Calculated properties

A (100) slab of NiIr₃Si₂ in P4̄m2, no. 115 (no spin) was studied in r2SCAN, where its surface energy equals 2.18 J/m².
Fe6CoSi in P4/mmm was studied in r2SCAN, where its magnetic moment equals 2.12 μB per atom.
Within r2SCAN+rVV10, HgBeTe₂ in I4̄2d, no. 122 is found to have a lattice thermal conductivity in its best direction at 300 K by the Boltzmann equation in r2SCAN of 1.75 W/(m K).
ilmenite-type ZnMnO₃ was studied in r2SCAN, where its volume equals 9.7 Å³ per atom.
Within r2SCAN+rVV10, inverse perovskite La₃InO is found to have a volume of 26.0 Å³ per atom.
LiTaTeO₆ in P3̄1c, no. 163 was studied in DD-RSH-CAM with spin-orbit coupling, where its computed excess of the least direct gap over the band gap by DD-RSH-CAM equals 0.13 eV.
Within r2SCAN, Y₃MgAl in P4₂nm, no. 102 is found to have a shear modulus of 28 GPa and a Young's modulus of 72 GPa.
Within r2SCAN+U, CaPrCrO₄ in Cmc2₁, no. 36 is found to have a shear modulus of 85 GPa and a Young's modulus of 215 GPa.
shandite Rh3Sn2S2 in R-3m (no spin) was studied in r2SCAN+rVV10, where its density equals 8.26 g/cm³, its cohesive energy equals 4.94 eV/atom and its states at Fermi level equals 0.755 per eV per atom. When Rh3Sn2S2 (trigonal, R-3m) is measured, the density is 8.243 g/cm³ (X-ray density).
Y₃GaS₆ in Cmc2₁, no. 36 was studied in r2SCAN, where its formation energy equals -2.02 eV per atom.
distrontium iridium tetroxide in I4/mmm, no. 139 was studied in r2SCAN+DMFT at 600 K with no U on the anions, paramagnetic, where its energy of the lowest plasmon by DMFT, for the best-conducting or the mean polarisation equals 1.45 eV.
Within r2SCAN, SrY₈Co₄ in I4/m, no. 87 is found to have a width of the hyperbolic range of photon energy of 0.00 eV, a chroma C* of 2, a lightness L* of 82, a redness a* of -1, a yellowness b* of 1 and a least plasma energy over polarisations of 2.02 eV.
A (101) slab of TaCo₄Ga₃ in I4/mmm, no. 139 was studied in r2SCAN, where its surface energy equals 2.17 J/m².
Within r2SCAN, Pd2Zn in Pnma is found to have a width of the hyperbolic range of photon energy of 0.00 eV, a chroma C* of 5, a lightness L* of 83, a redness a* of 0.00, a yellowness b* of 5 and a least plasma energy over polarisations of 3.85 eV.
A (001) slab of Rb₂TiTeS₂ in Cmcm, no. 63 was studied in r2SCAN+rVV10 (remark: may be polar), where its surface energy equals 0.81 J/m².
hexagonal tantalum heminitride in P3̄1m, no. 162 was studied in the Boltzmann equation for a metal (on r2SCAN's electron-phonon coupling, with PBEsol's spin-orbit correction), where its mean free path of electrons at 300 K in r2SCAN, with any correction for spin-orbit coupling equals 5.4 nm, its phonon-limited resistivity at 300 K in r2SCAN, with any correction for spin-orbit coupling equals 32.83 μΩ cm, its resistivity at 300 K of a square wire 8 nm wide in r2SCAN, with any correction for spin-orbit coupling equals 29.3 μΩ cm, its Drude lifetime of the electrons at 300 K in r2SCAN, with any correction for spin-orbit coupling equals 9.9 fs, its ratio of the highest to the lowest resistivity by direction in r2SCAN, with any correction for spin-orbit coupling equals 2.26 and its phonon-limited resistivity at 300 K along the best direction in r2SCAN, with any correction for spin-orbit coupling equals 20.62 μΩ cm.